| compound | space group | system | functional | result | experimental value |
|---|---|---|---|---|---|
| cubic PtFe | Pm-3m | at 7.5 GPa | SCAN | density of states within about 0.2 eV of the Fermi level 0.973 states/eV per atom; spin polarisation near the Fermi level -75.30 %; largest spin moment on one atom 3.202 μB | PtFe (chemically ordered) at ambient pressure: ordered moment 2.8 μB (for Fe, neutron diffraction) |
| trigonal Ge2InSbTe5 | P3m1 | - | rev-vdW-DF2 | density of states within about 0.2 eV of the Fermi level 0.336 states/eV per atom | - |
| monoclinic ZrTi3Si3Ge | Pm | - | DFT-LDA | density of states within about 0.2 eV of the Fermi level 0.297 states/eV per atom | - |
| HfSi | Cmmm | - | LAK | density of states within about 0.2 eV of the Fermi level 0.422 states/eV per atom; mean Fermi velocity 5.698 10⁵ m/s | - |